Relaxed structures from a DFT study of C on Si's site near the interface of SiO2 on the polar faces of 4H-SiC (model 3)

They can include metastable forms and reference structures, such as a clean host or a free molecule. Learned potentials proposed many of the starting structures, and made any amorphous part.

A periodic cell (C92H8O62Si118, charge -1, net moment 1 μB), relaxed in r2SCAN:
280
Lattice="11.0972 0 0 -0.4268 11.089 0 -0.2774 0.1456 26.3739" pbc="T T T"
C 4.092 4.488 0.567
C 3.265 7.478 0.551
C 0.029 0.053 0.733
C 8.021 0.795 0.655
C 5.016 1.526 0.689
C 1.946 2.183 0.746
C 10.118 3.013 0.716
C 7.116 3.768 0.653
C 1.138 5.219 0.729
C 6.299 6.71 0.736
C 5.497 9.65 0.653
C 9.284 5.968 0.766
C 0.323 8.171 0.775
C 8.503 8.983 0.799
C 2.406 10.409 0.826
Si 3.702 2.751 1.227
Si 2.852 5.736 1.244
Si 9.763 1.265 1.265
Si 6.725 2.031 1.298
Si 0.714 3.497 1.33
Si 8.834 4.244 1.304
Si 5.828 4.982 1.279
Si 8.017 7.204 1.325
Si 5.001 7.942 1.277
Si 7.165 10.187 1.35
Si 4.179 10.885 1.273
Si -0.118 6.455 1.354
Si 2.023 8.653 1.352
Si 10.221 9.446 1.395
Si 1.615 0.541 1.611
C 9.723 1.275 3.188
C 6.72 2.022 3.186
C 3.715 2.76 3.155
C 0.739 3.497 3.221
C 8.845 4.236 3.199
C 5.846 4.978 3.173
C 2.876 5.728 3.16
C -0.106 6.457 3.237
C 8.009 7.214 3.212
C 5.001 7.94 3.177
C 2.035 8.661 3.242
C 7.159 10.162 3.223
C 4.162 10.886 3.187
C 10.171 9.424 3.27
C 1.608 0.541 3.399
Si 6.295 0.297 3.841
Si 8.433 2.508 3.83
Si 5.429 3.255 3.813
Si 2.451 4 3.824
Si 7.567 5.473 3.826
Si 4.575 6.214 3.821
Si 6.716 8.43 3.837
Si 3.338 1.046 3.881
Si 0.306 1.79 3.903
Si 10.557 4.734 3.855
Si 1.604 6.941 3.863
Si 9.719 7.693 3.872
Si 3.737 9.165 3.852
Si 0.764 9.882 3.937
Si 8.874 10.651 3.865
C 6.298 0.293 5.732
C 8.435 2.509 5.728
C 5.439 3.253 5.712
C 2.459 3.997 5.728
C 10.569 4.735 5.748
C 7.574 5.471 5.723
C 4.584 6.213 5.719
C 6.719 8.424 5.73
C 3.738 9.169 5.747
C 3.328 1.043 5.766
C 0.32 1.783 5.78
C 1.61 6.946 5.756
C 9.717 7.691 5.761
C 0.762 9.897 5.807
C 8.868 10.645 5.756
Si 1.611 0.549 6.409
Si 9.713 1.282 6.388
Si 6.721 2.021 6.354
Si 3.74 2.771 6.375
Si 0.755 3.509 6.392
Si 8.86 4.239 6.361
Si 5.864 4.98 6.353
Si 2.887 5.716 6.38
Si -0.097 6.461 6.392
Si 8.005 7.196 6.37
Si 5.013 7.931 6.373
Si 2.041 8.665 6.412
Si 10.145 9.412 6.41
Si 7.154 10.146 6.368
Si 4.17 10.89 6.385
C 6.722 2.017 8.234
C 8.872 4.243 8.238
C 5.865 4.98 8.236
C 7.157 10.138 8.248
C 1.61 0.549 8.299
C 9.721 1.278 8.261
C 3.735 2.769 8.256
C 0.762 3.507 8.279
C 2.888 5.717 8.271
C -0.088 6.469 8.28
C 8.016 7.198 8.25
C 5.012 7.927 8.259
C 2.039 8.67 8.299
C 10.153 9.417 8.293
C 4.163 10.886 8.264
Si 10.995 0.053 8.942
Si 8.012 0.779 8.867
Si 5.005 1.531 8.884
Si 2.043 2.276 8.937
Si 10.145 3.003 8.896
Si 7.16 3.753 8.855
Si 4.161 4.483 8.91
Si 1.183 5.232 8.925
Si 9.3 5.971 8.897
Si 6.31 6.704 8.883
Si 3.309 7.433 8.934
Si 8.45 8.918 8.917
Si 5.447 9.652 8.891
Si 2.46 10.396 8.93
Si 0.332 8.191 8.954
C 8.011 0.768 10.73
C 7.169 3.753 10.716
C -0.102 0.063 10.849
C 4.996 1.526 10.763
C 2.049 2.28 10.844
C 10.147 2.996 10.776
C 4.16 4.481 10.805
C 1.181 5.234 10.82
C 9.32 5.974 10.776
C 6.321 6.705 10.755
C 3.302 7.428 10.842
C 8.468 8.915 10.807
C 5.447 9.645 10.772
C 2.457 10.399 10.826
C 0.342 8.204 10.872
Si 6.729 2.017 11.293
Si 9.674 1.289 11.444
Si 0.741 3.509 11.437
Si 8.875 4.248 11.378
Si 5.895 4.977 11.367
Si 8.034 7.173 11.44
Si 5.032 7.911 11.404
Si 7.167 10.136 11.383
Si 4.174 10.884 11.411
Si 1.613 0.552 11.475
Si 3.766 2.768 11.501
Si 2.878 5.691 11.491
Si -0.088 6.471 11.476
Si 2.052 8.69 11.515
Si 10.156 9.435 11.528
C 6.721 1.984 13.087
C 8.906 4.25 13.206
C 5.879 4.969 13.182
C 7.152 10.115 13.249
C 0.719 3.512 13.315
C 8.048 7.157 13.298
C 5.038 7.878 13.273
C 4.19 10.871 13.296
C 1.618 0.579 13.372
C 9.627 1.288 13.355
C 2.87 5.667 13.439
C -0.058 6.486 13.386
C 3.796 2.76 13.479
C 2.089 8.713 13.462
C 10.177 9.46 13.5
Si 6.332 0.324 13.763
Si 6.768 8.351 13.818
Si 0.239 1.791 13.868
Si 8.272 2.632 13.912
Si 5.67 3.269 13.944
Si 10.522 4.762 13.912
Si 4.646 6.128 13.864
Si 3.373 1.01 13.979
Si 1.651 6.976 14.039
Si 9.7 7.68 14.001
Si 3.87 9.146 13.989
Si 8.791 10.656 13.992
Si 2.399 3.902 14.061
Si 7.549 5.278 14.068
Si 0.823 9.987 14.127
C 7.134 3.558 15.165
O 6.419 0.474 15.386
O 6.731 8.279 15.449
O 0.087 1.868 15.487
O 4.797 5.955 15.483
H 9.672 7.627 15.485
O 3.443 0.807 15.617
O 10.326 4.866 15.559
O 4.232 9.113 15.632
O 8.471 10.669 15.63
O 2.059 3.627 15.706
O 1.769 7.132 15.685
O 1.062 10.224 15.799
H 7.164 3.621 16.244
Si 7.114 11.079 16.434
Si 5.587 8.731 16.493
Si 1.007 2.653 16.55
Si 2.42 0.167 16.704
Si 10.568 4.927 17.146
Si 4.749 6.036 17.072
Si 1.916 6.751 17.243
O 6.335 9.929 17.301
O 7.899 1.208 17.418
O 1.697 1.457 17.388
O 5.29 7.505 17.511
O 0.004 3.445 17.555
O 0.669 5.863 17.63
O 3.23 5.888 17.561
O 5.544 4.814 17.748
O 9.378 5.613 18.024
O 2.77 10.585 17.994
O 1.907 7.939 18.346
Si 7.614 1.654 18.912
O 7.1 3.184 19.025
Si 5.767 4.091 19.168
Si 9.663 6.466 19.404
O 10.586 7.839 19.365
C 2.651 10.564 19.373
O 6.511 0.7 19.637
O 4.516 3.128 19.576
Si 1.031 8.36 19.637
O 9.008 1.508 19.726
O 3.749 9.788 19.823
O 1.429 9.98 19.773
O 3.101 0.788 19.921
O 8.184 6.888 19.917
O 6.039 5.27 20.252
O 10.396 5.393 20.394
O 5.792 7.928 20.379
Si 3.831 2.086 20.635
Si 6.767 6.661 20.667
Si 4.7 9.017 20.915
O 1.375 7.719 21.102
Si 6.269 0.617 21.244
Si 9.052 1.692 21.322
O 4.984 1.515 21.625
O 2.867 3.005 21.584
O 9.416 3.218 21.64
O 5.565 10.171 21.673
Si 10.328 4.54 21.759
O 7.594 1.26 21.931
O 3.79 8.179 21.946
O 10.128 0.706 22.003
O 2.775 5.707 21.978
Si 2.471 7.292 22.217
O 0.68 4.157 22.337
O 7.126 6.494 22.253
Si 2.29 4.234 22.484
O 9.576 5.458 22.838
O 8.749 9.663 23.231
Si 8.19 6.035 23.374
Si 9.505 11.083 23.43
O 2.044 7.579 23.794
O 2.701 4.171 24.075
O -0.122 11.038 24.098
O 8.671 7.3 24.242
Si 8.07 8.761 24.395
O 9.031 0.829 24.465
O 7.568 5.034 24.454
O 6.463 8.652 24.501
O 7.22 2.475 24.637
O 5.209 4.004 24.606
O 4.076 6.363 24.716
O 3.975 9.089 24.651
O 5.945 11.137 24.653
Si 3.18 7.706 25.005
Si 3.873 4.777 25.053
Si 7.592 1.015 25.177
Si 6.714 3.885 25.175
Si 5.382 9.692 25.171
Si 0.82 0.399 25.553
O 1.357 1.974 25.695
O 8.56 9.429 25.775
O 1.744 10.555 25.772
H 4.743 1.656 25.964
H 9.88 3.179 25.991
H 0.802 5.354 26.004
H 9.043 6.13 26.05
H 6.046 6.853 26.015
H 0.041 8.328 26.051

A periodic cell (C92H8O62Si118, charge +1, net moment 1 μB), relaxed in r2SCAN:
280
Lattice="11.0972 0 0 -0.4268 11.089 0 -0.2774 0.1456 26.3739" pbc="T T T"
C 3.265 7.484 0.544
C 7.132 3.765 0.647
C 4.107 4.49 0.552
C 5.499 9.644 0.649
C 0.034 0.05 0.732
C 8.027 0.785 0.654
C 5.026 1.525 0.681
C 1.955 2.177 0.734
C 10.125 3.009 0.714
C 1.146 5.216 0.724
C 6.305 6.708 0.732
C 9.291 5.965 0.772
C 0.327 8.171 0.774
C 8.504 8.98 0.804
C 2.413 10.413 0.823
Si 3.712 2.754 1.215
Si 2.86 5.738 1.232
Si 9.765 1.261 1.262
Si 6.735 2.029 1.291
Si 0.718 3.496 1.326
Si 8.843 4.242 1.304
Si 5.84 4.979 1.27
Si 8.022 7.201 1.326
Si 5.003 7.939 1.272
Si 4.187 10.886 1.27
Si -0.113 6.454 1.352
Si 2.024 8.653 1.352
Si 10.222 9.444 1.394
Si 7.166 10.182 1.351
Si 1.615 0.54 1.611
C 3.723 2.761 3.147
C 9.73 1.274 3.188
C 6.728 2.022 3.183
C 0.747 3.496 3.217
C 8.854 4.235 3.201
C 5.856 4.978 3.168
C 2.885 5.729 3.153
C -0.098 6.458 3.237
C 8.015 7.214 3.214
C 5.007 7.94 3.175
C 2.041 8.665 3.242
C 7.164 10.161 3.225
C 4.17 10.888 3.186
C 10.177 9.424 3.272
C 1.615 0.542 3.399
Si 6.302 0.299 3.838
Si 8.439 2.508 3.827
Si 5.437 3.257 3.806
Si 2.46 4.002 3.815
Si 7.574 5.474 3.823
Si 4.583 6.215 3.813
Si 6.721 8.431 3.835
Si 3.744 9.168 3.848
Si 3.346 1.049 3.875
Si 0.31 1.792 3.9
Si 10.564 4.736 3.851
Si 1.612 6.942 3.857
Si 9.725 7.695 3.87
Si 0.768 9.883 3.937
Si 8.878 10.651 3.864
C 6.308 0.294 5.734
C 8.444 2.511 5.729
C 5.449 3.256 5.71
C 2.469 4.001 5.724
C 10.578 4.739 5.747
C 7.582 5.475 5.723
C 4.593 6.217 5.716
C 6.726 8.428 5.733
C 3.746 9.173 5.748
C 3.336 1.046 5.764
C 0.327 1.787 5.781
C 1.618 6.95 5.754
C 9.725 7.694 5.763
C 0.768 9.9 5.812
C 8.875 10.646 5.759
Si 6.731 2.022 6.348
Si 5.872 4.984 6.345
Si 1.619 0.552 6.405
Si 9.721 1.283 6.384
Si 3.749 2.774 6.367
Si 0.766 3.513 6.383
Si 8.87 4.242 6.354
Si 2.896 5.721 6.372
Si -0.087 6.465 6.386
Si 8.014 7.2 6.365
Si 5.021 7.935 6.368
Si 2.05 8.668 6.408
Si 10.151 9.414 6.412
Si 7.163 10.148 6.37
Si 4.179 10.893 6.381
C 6.732 2.02 8.233
C 8.882 4.249 8.238
C 5.872 4.988 8.235
C 1.617 0.554 8.302
C 9.729 1.28 8.263
C 3.745 2.774 8.253
C 0.774 3.513 8.276
C 2.894 5.726 8.267
C -0.079 6.477 8.28
C 8.024 7.205 8.252
C 5.021 7.935 8.261
C 2.047 8.676 8.301
C 10.157 9.421 8.307
C 7.168 10.142 8.261
C 4.174 10.893 8.266
Si 7.166 3.756 8.84
Si -0.093 0.058 8.943
Si 8.022 0.784 8.87
Si 5.016 1.537 8.878
Si 2.054 2.281 8.928
Si 10.159 3.004 8.881
Si 4.165 4.49 8.894
Si 1.193 5.239 8.918
Si 9.311 5.981 8.884
Si 6.319 6.714 8.874
Si 3.319 7.439 8.929
Si 8.457 8.917 8.929
Si 5.457 9.659 8.892
Si 2.471 10.402 8.926
Si 0.342 8.198 8.953
C 8.021 0.776 10.746
C 7.172 3.762 10.706
C 5.01 1.539 10.765
C 2.061 2.287 10.842
C 10.164 2.997 10.763
C 4.158 4.493 10.793
C 1.189 5.243 10.821
C 9.33 5.989 10.771
C 6.33 6.72 10.756
C 3.313 7.437 10.844
C 8.473 8.911 10.849
C 5.459 9.656 10.781
C 2.472 10.408 10.825
C -0.095 0.069 10.862
C 0.352 8.214 10.879
Si 6.737 2.029 11.295
Si 8.892 4.253 11.317
Si 5.886 4.993 11.325
Si 9.685 1.3 11.445
Si 0.756 3.516 11.426
Si 8.037 7.165 11.448
Si 5.038 7.927 11.405
Si 7.172 10.146 11.402
Si 4.187 10.898 11.407
Si 1.628 0.558 11.467
Si 3.777 2.782 11.483
Si 2.883 5.707 11.488
Si -0.074 6.482 11.473
Si 2.064 8.702 11.511
Si 10.169 9.443 11.541
C 6.736 2.012 13.106
C 8.921 4.265 13.138
C 5.868 5.003 13.146
C 0.733 3.518 13.31
C 5.048 7.898 13.282
C 7.164 10.125 13.28
C 4.212 10.895 13.296
C 1.639 0.589 13.364
C 9.639 1.313 13.378
C -0.049 6.493 13.391
C 8.044 7.123 13.379
C 3.814 2.789 13.475
C 2.876 5.687 13.451
C 2.102 8.729 13.457
C 10.183 9.471 13.526
Si 6.346 0.349 13.786
Si 0.27 1.797 13.87
Si 8.304 2.67 13.875
Si 5.669 3.315 13.911
Si 10.534 4.761 13.886
Si 7.555 5.28 13.896
Si 4.639 6.16 13.881
Si 6.761 8.369 13.86
Si 3.394 1.034 13.957
Si 9.732 7.686 14.041
Si 3.876 9.174 13.984
Si 8.8 10.677 14.028
Si 2.41 3.925 14.064
Si 1.656 7.002 14.057
Si 0.847 9.997 14.125
C 7.186 3.746 15.125
O 6.459 0.58 15.404
O 0.171 1.822 15.492
O 10.249 4.791 15.512
O 4.814 5.999 15.502
H 9.715 7.631 15.524
O 6.731 8.288 15.49
O 3.484 0.856 15.601
O 4.242 9.175 15.624
O 2.085 3.64 15.705
O 1.729 7.208 15.694
O 8.473 10.717 15.664
O 1.117 10.239 15.803
H 7.2 3.748 16.211
Si 5.578 8.784 16.509
Si 7.125 11.149 16.474
Si 1.056 2.649 16.554
Si 2.451 0.212 16.656
Si 10.517 4.85 17.1
Si 4.675 6.124 17.095
Si 1.792 6.822 17.27
O 6.308 9.999 17.306
O 1.777 1.473 17.411
O 7.904 1.266 17.476
O 0.021 3.405 17.531
O 0.575 5.849 17.53
O 5.232 7.589 17.538
O 3.152 6.007 17.567
O 5.487 4.92 17.786
O 9.255 5.403 17.948
O 2.884 10.6 17.951
O 1.667 7.966 18.404
Si 7.611 1.749 18.966
O 7.051 3.266 19.03
Si 5.708 4.153 19.177
C 3.191 10.8 19.186
Si 9.49 6.178 19.377
O 10.347 7.54 19.354
O 4.476 3.138 19.507
O 6.509 0.768 19.682
Si 0.673 8.275 19.692
O 3.861 9.839 19.722
O 3.321 0.809 19.797
O 8.985 1.67 19.81
O 8.013 6.583 19.892
O 0.68 9.858 19.853
O 10.263 5.07 20.294
O 5.817 5.236 20.374
O 5.781 7.908 20.478
Si 3.892 2.196 20.669
Si 6.668 6.563 20.762
Si 4.712 9.013 20.961
O 1.165 7.606 21.13
Si 6.276 0.653 21.294
Si 9.052 1.695 21.418
O 2.851 3.032 21.561
O 5.001 1.586 21.659
O 5.503 10.21 21.694
Si 10.306 4.49 21.793
O 3.594 8.283 21.818
O 9.39 3.171 21.931
O 10.12 0.645 21.995
O 7.594 1.229 22.002
O 2.767 5.741 21.983
Si 2.34 7.309 22.191
O 0.684 4.173 22.35
O 7.076 6.439 22.328
Si 2.287 4.272 22.494
O 9.619 5.6 22.724
O 8.741 9.624 23.241
Si 8.228 6.016 23.385
Si 9.508 11.04 23.433
O 2.009 7.604 23.788
O 2.746 4.162 24.061
O -0.119 11.011 24.102
O 8.645 7.27 24.296
O 7.743 4.913 24.433
Si 8.054 8.738 24.409
O 9.034 0.811 24.456
O 6.446 8.625 24.497
O 7.16 2.427 24.642
O 5.278 4.109 24.575
O 3.964 9.098 24.627
O 5.952 11.107 24.642
O 4.054 6.39 24.698
Si 3.905 4.802 25.038
Si 3.156 7.724 24.99
Si 7.595 0.986 25.174
Si 6.761 3.874 25.164
Si 5.375 9.676 25.166
Si 0.819 0.39 25.55
O 1.367 1.967 25.693
O 8.539 9.43 25.779
O 1.756 10.562 25.776
H 4.757 1.651 25.956
H 9.883 3.177 25.989
H 0.804 5.353 25.999
H 6.052 6.855 26.011
H 0.043 8.328 26.049
H 9.048 6.125 26.056

A periodic cell (C92H8O62Si118), relaxed in r2SCAN:
280
Lattice="11.0972 0 0 -0.4268 11.089 0 -0.2774 0.1456 26.3739" pbc="T T T"
C 4.094 4.479 0.58
C 3.264 7.47 0.569
C 0.029 0.045 0.749
C 8.021 0.785 0.671
C 5.017 1.517 0.703
C 10.118 3.004 0.731
C 7.119 3.76 0.665
C 1.138 5.21 0.744
C 5.497 9.641 0.669
C 1.947 2.174 0.761
C 9.284 5.96 0.783
C 6.299 6.702 0.752
C 0.323 8.163 0.791
C 8.501 8.975 0.816
C 2.406 10.401 0.843
Si 3.703 2.742 1.238
Si 9.762 1.255 1.277
Si 6.726 2.023 1.309
Si 0.714 3.488 1.342
Si 8.834 4.235 1.316
Si 5.829 4.973 1.289
Si 2.853 5.727 1.255
Si 8.017 7.196 1.339
Si 5 7.933 1.291
Si 4.179 10.877 1.286
Si -0.118 6.447 1.366
Si 2.022 8.645 1.366
Si 10.22 9.438 1.408
Si 7.164 10.178 1.364
Si 1.615 0.532 1.625
C 9.723 1.266 3.205
C 6.72 2.014 3.201
C 3.715 2.751 3.17
C 0.739 3.488 3.236
C 8.845 4.227 3.215
C 5.847 4.97 3.188
C 2.876 5.719 3.175
C 8.008 7.206 3.229
C 5.001 7.932 3.194
C 7.158 10.153 3.24
C 4.162 10.878 3.203
C -0.106 6.449 3.253
C 2.034 8.654 3.26
C 10.17 9.415 3.287
C 1.608 0.532 3.416
Si 8.432 2.499 3.841
Si 5.429 3.247 3.823
Si 2.452 3.991 3.833
Si 7.566 5.465 3.837
Si 4.575 6.205 3.831
Si 6.715 8.422 3.849
Si 6.295 0.288 3.853
Si 3.338 1.038 3.892
Si 0.305 1.782 3.914
Si 10.557 4.726 3.865
Si 1.604 6.933 3.873
Si 9.718 7.685 3.883
Si 3.736 9.158 3.864
Si 8.873 10.642 3.878
Si 0.762 9.874 3.95
C 8.434 2.5 5.745
C 5.439 3.245 5.728
C 2.46 3.989 5.742
C 7.574 5.464 5.739
C 4.584 6.205 5.734
C 6.718 8.417 5.748
C 6.298 0.283 5.75
C 3.327 1.034 5.782
C 0.318 1.775 5.797
C 10.569 4.728 5.763
C 1.609 6.939 5.771
C 9.717 7.684 5.778
C 3.737 9.162 5.764
C 0.759 9.889 5.827
C 8.866 10.636 5.774
Si 1.609 0.541 6.42
Si 9.711 1.272 6.398
Si 6.721 2.011 6.363
Si 3.739 2.762 6.383
Si 0.756 3.502 6.399
Si 8.861 4.232 6.368
Si 5.863 4.973 6.36
Si 2.886 5.709 6.387
Si -0.097 6.453 6.4
Si 8.005 7.189 6.378
Si 5.012 7.924 6.382
Si 2.04 8.658 6.423
Si 10.142 9.403 6.425
Si 7.154 10.137 6.383
Si 4.17 10.882 6.397
C 6.722 2.006 8.249
C 1.607 0.541 8.318
C 9.719 1.267 8.277
C 3.735 2.759 8.269
C 0.764 3.499 8.292
C 8.873 4.235 8.253
C 5.864 4.972 8.251
C 2.885 5.711 8.283
C -0.088 6.463 8.294
C 8.015 7.191 8.265
C 5.011 7.921 8.275
C 2.038 8.663 8.316
C 10.148 9.408 8.32
C 7.158 10.128 8.275
C 4.163 10.879 8.283
Si 8.011 0.77 8.883
Si 5.005 1.523 8.895
Si 2.043 2.268 8.945
Si 10.149 2.991 8.896
Si 7.159 3.74 8.854
Si 4.155 4.474 8.908
Si 1.183 5.225 8.932
Si 9.301 5.966 8.898
Si 6.31 6.7 8.886
Si 3.308 7.426 8.943
Si 8.447 8.903 8.939
Si 5.446 9.646 8.905
Si 2.459 10.39 8.942
Si 0.332 8.184 8.966
Si 10.567 11.134 8.956
C 7.167 3.742 10.72
C 8.008 0.758 10.757
C 4.998 1.521 10.784
C 10.153 2.98 10.778
C 4.15 4.473 10.806
C 1.179 5.227 10.834
C 9.322 5.971 10.785
C 6.321 6.703 10.767
C 5.445 9.64 10.794
C 2.458 10.395 10.843
C 2.049 2.273 10.862
C 3.301 7.422 10.857
C 0.342 8.199 10.89
C 8.463 8.894 10.857
C -0.532 11.143 10.874
Si 6.728 2.01 11.31
Si 8.886 4.235 11.337
Si 5.88 4.972 11.329
Si 0.743 3.503 11.444
Si 5.027 7.909 11.415
Si 7.16 10.127 11.41
Si 4.172 10.88 11.428
Si 1.614 0.545 11.49
Si 9.673 1.282 11.455
Si 3.765 2.762 11.506
Si 2.876 5.687 11.497
Si -0.082 6.467 11.485
Si 8.029 7.147 11.458
Si 2.053 8.687 11.526
Si 10.159 9.427 11.549
C 6.724 1.989 13.121
C 5.866 4.976 13.146
C 8.918 4.248 13.163
C 0.716 3.509 13.328
C 5.037 7.875 13.29
C 7.15 10.102 13.283
C 4.193 10.874 13.318
C 1.618 0.579 13.389
C 9.622 1.292 13.383
C -0.054 6.482 13.402
C 8.037 7.102 13.386
C 3.8 2.766 13.504
C 2.873 5.664 13.456
C 2.09 8.715 13.471
C 10.171 9.454 13.524
Si 6.331 0.322 13.795
Si 0.245 1.788 13.89
Si 8.293 2.647 13.889
Si 5.658 3.293 13.924
Si 10.525 4.759 13.919
Si 7.545 5.259 13.908
Si 4.641 6.131 13.878
Si 6.75 8.345 13.866
Si 3.373 1.008 14.005
Si 9.725 7.675 14.046
Si 3.865 9.149 14.004
Si 8.787 10.651 14.026
Si 2.394 3.905 14.083
Si 1.659 6.982 14.053
Si 0.827 9.986 14.151
C 7.175 3.723 15.136
O 6.443 0.53 15.411
O 0.083 1.865 15.504
O 4.864 5.937 15.486
H 9.709 7.632 15.528
O 6.72 8.251 15.492
O 3.442 0.81 15.639
O 10.246 4.863 15.554
O 4.233 9.122 15.642
O 2.045 3.631 15.719
O 1.782 7.158 15.689
O 8.465 10.662 15.659
O 1.063 10.228 15.815
H 7.183 3.717 16.221
Si 5.569 8.73 16.526
Si 7.114 11.09 16.47
Si 0.999 2.653 16.573
Si 2.421 0.168 16.732
Si 10.537 4.93 17.145
Si 4.744 6.023 17.083
Si 1.91 6.749 17.246
O 6.317 9.939 17.313
O 7.91 1.219 17.442
O 1.695 1.462 17.407
O 3.214 5.856 17.519
O 5.254 7.503 17.53
O -0.018 3.453 17.551
O 0.647 5.869 17.581
O 5.54 4.811 17.766
O 9.357 5.623 18.023
O 2.769 10.575 18.007
O 1.916 7.908 18.371
Si 7.622 1.664 18.944
O 7.099 3.19 19.035
Si 5.76 4.087 19.193
Si 9.656 6.454 19.422
O 10.588 7.82 19.374
C 2.654 10.552 19.396
O 4.512 3.117 19.584
O 6.522 0.7 19.653
Si 1.033 8.342 19.66
O 9.017 1.529 19.753
O 3.753 9.78 19.833
O 1.432 9.963 19.785
O 3.098 0.775 19.936
O 8.182 6.871 19.944
O 6.027 5.268 20.271
O 10.4 5.355 20.373
O 5.791 7.923 20.395
Si 3.828 2.077 20.652
Si 6.761 6.655 20.697
Si 4.7 9.011 20.936
O 1.371 7.702 21.121
Si 6.272 0.613 21.263
Si 9.056 1.695 21.354
O 4.984 1.509 21.636
O 2.863 2.998 21.594
O 9.415 3.219 21.686
O 5.567 10.167 21.687
Si 10.334 4.541 21.767
O 10.127 0.696 22.021
O 7.594 1.259 21.95
O 2.785 5.7 21.993
O 3.785 8.177 21.962
Si 2.471 7.283 22.238
O 0.685 4.162 22.349
O 7.113 6.487 22.281
Si 2.295 4.229 22.5
O 9.589 5.502 22.81
O 8.745 9.651 23.249
Si 8.199 6.03 23.386
Si 9.504 11.07 23.448
O 2.039 7.572 23.811
O 2.709 4.161 24.088
O -0.123 11.025 24.114
O 8.663 7.288 24.272
Si 8.065 8.752 24.413
O 9.031 0.821 24.482
O 7.615 4.994 24.454
O 6.458 8.639 24.517
O 5.225 4.023 24.613
O 7.203 2.455 24.654
O 4.073 6.362 24.733
O 3.969 9.085 24.668
O 5.944 11.123 24.668
Si 3.175 7.702 25.022
Si 3.879 4.774 25.064
Si 7.591 1 25.192
Si 6.726 3.876 25.183
Si 5.379 9.681 25.185
Si 0.82 0.389 25.567
O 1.358 1.964 25.711
O 8.554 9.424 25.793
O 1.744 10.545 25.79
H 4.745 1.646 25.978
H 9.879 3.17 26.006
H 0.802 5.346 26.018
H 6.045 6.848 26.031
H 9.041 6.122 26.066
H 0.04 8.321 26.067
